First-principles data

r2SCAN+rVV10 predicts that the reaction NH3(g) + C2H5* → NH2* + C2H6(g) (exchange with a surface group; the molecule's H atom bonds to the surface group's C atom, and the rest of the molecule stays on the surface) at a surface Ga atom on otherwise H-terminated GaN(0001) (three out of four top-layer atoms carry H, as does an Ga next to the site, 1.05 nm² simulation cell) has a Bader charge on the reacting Ga atom in the transition state of 1.62 e, a Bader charge on the reacting C atom in the transition state of -0.36 e, a Bader charge on the reacting N atom in the transition state of -1.26 e and a Bader charge on the reacting H atom in the transition state of 0.28 e.